First-principles data

rVV10 run on ordered HfSnSe1.5S2.5 [No. 8], 2D sheet, number of layers: 1 (remark: doubtful) finished: conduction band minimum below the vacuum level = 6.27 eV
DFT (PBEsol) run on Bi4Sb2TeS8, sheet finished: conduction band minimum below the vacuum level = 5.20 eV
DFT (PBEsol) run on corundum-type indium sulfide, (0001)-oriented surface, d_slab = 11.7 Å finished: conduction band minimum below the vacuum level = 5.94 eV
DFT (PBE) run on NbVO5 [Cm], (010) surface, 7.5 Å film finished: conduction band minimum below the vacuum level = 4.98 eV
r2SCAN meta-GGA run on zincblende Si0.5Ge0.5 [No. 216], (110)-oriented surface, 9.8 Å layer with hydrogen surface passivation finished: conduction band minimum below the vacuum level = 3.32 eV
r2SCAN meta-GGA run on SrAl2Si2 [No. 164], (11-20)-oriented surface, d_slab = 8.4 Å finished: conduction band minimum below the vacuum level = 3.14 eV
DFT (PBEsol) run on Cu2S (copper(I) sulfide), (001)-oriented film, roughly 8 angstroms thick finished: conduction band minimum below the vacuum level = 3.73 eV
r2SCAN+D4 run on LiGaSe2 (lithium gallium selenide), (11-20)-oriented film, film thickness ~8 Å, plane indexed on the ordered lattice, Te replacing the outermost Se atoms finished: conduction band minimum below the vacuum level = 4.35 eV
DFT (PBEsol) run on ordered InP0.5Sb0.5 [No. 160], (11-20)-oriented surface, d_slab = 6.6 Å finished: conduction band minimum below the vacuum level = 4.59 eV
RPBE run on ZnCl2 [Pna21], (100) surface, 12.8 Å film finished: conduction band minimum below the vacuum level = 3.52 eV
HSE06@PBE run on BaCd2P2 [No. 164], (11-20)-oriented surface, d_slab = 4.5 Å finished: conduction band minimum below the vacuum level = 2.68 eV
DFT (PBE) run on ordered Mg0.5Zn0.5O [No. 156], (11-20)-oriented surface, d_slab = 6.6 Å finished: conduction band minimum below the vacuum level = 3.62 eV
PBE+D3(BJ) run on CaH4CdO4, 2D sheet finished: conduction band minimum below the vacuum level = 1.73 eV
DFT-LDA run on scheelite-type CaZnF4, (001)-oriented surface, d_slab = 11.2 Å finished: conduction band minimum below the vacuum level = 4.02 eV
DFT (PBEsol) run on KCdSb [P4/nmm], (100) surface, 9.6 Å film finished: conduction band minimum below the vacuum level = 2.79 eV
RPBE run on β-silicon nitride [No. 176], (0001)-oriented surface, d_slab = 7.3 Å finished: conduction band minimum below the vacuum level = 3.66 eV [measured: Si3N4 (amorphous): electron affinity 2.1 eV]
r2SCAN meta-GGA run on ordered Mg0.6Zn0.4O [No. 139], (110)-oriented surface, d_slab = 8.6 Å finished: conduction band minimum below the vacuum level = 2.59 eV
DFT (PBE) run on trirutile magnesium tantalate, (001)-oriented surface, d_slab = 18.4 Å finished: conduction band minimum below the vacuum level = 4.60 eV
HSE06@PBE run on BiSbSeTe2 [No. 160], 2D sheet, number of layers: 1 (remark: doubtful) finished: conduction band minimum below the vacuum level = 4.13 eV
DFT (PBEsol) run on CdAs, (010)-oriented film, roughly 8 angstroms thick finished: conduction band minimum below the vacuum level = 3.97 eV
HSE06 hybrid DFT run on ordered HfSe1.25S0.75, 2D sheet finished: conduction band minimum below the vacuum level = 4.89 eV
DFT (PBEsol) run on ordered Al0.25Ga0.75N [No. 8], (010)-oriented surface, d_slab = 4.7 Å finished: conduction band minimum below the vacuum level = 4.12 eV
vdW-DF-cx run on ordered AlP0.5As0.5 [No. 160], (11-20)-oriented surface, d_slab = 15.8 Å finished: conduction band minimum below the vacuum level = 4.33 eV
HSE06@PBE run on layered alpha-lithium aluminate, (11-20)-oriented surface, d_slab = 4.2 Å finished: conduction band minimum below the vacuum level = 2.39 eV
HSE06 hybrid DFT run on alpha-cristobalite-like carbon dioxide, (001)-oriented surface, d_slab = 4.2 Å finished: conduction band minimum below the vacuum level = 3.12 eV
DFT (PBE) run on Hf2ZrS6 [No. 12], 2D sheet, number of layers: 1 finished: conduction band minimum below the vacuum level = 5.35 eV
PBE+D3(BJ) run on GaAlSb2 [R3m], (11-20) surface, 6.6 Å film finished: conduction band minimum below the vacuum level = 4.66 eV
PBE0@PBE run on ordered Sn0.5Ge0.5O2 [No. 113], (100)-oriented surface, d_slab = 4.6 Å finished: conduction band minimum below the vacuum level = 5.19 eV
r2SCAN meta-GGA run on CdBiS2Br [No. 12], (010)-oriented surface, d_slab = 4.0 Å finished: conduction band minimum below the vacuum level = 3.85 eV
DFT-LDA run on Al2CS [R3m], (11-20) surface, 13.8 Å film finished: conduction band minimum below the vacuum level = 4.02 eV
PBE0@PBE run on skippenite (Bi2Se2Te) [No. 166], 2D sheet, 3-layer finished: conduction band minimum below the vacuum level = 4.42 eV
HSE06@PBE run on ordered Hg0.5Zn0.5S [No. 160], (11-20)-oriented surface, d_slab = 7.9 Å finished: conduction band minimum below the vacuum level = 4.18 eV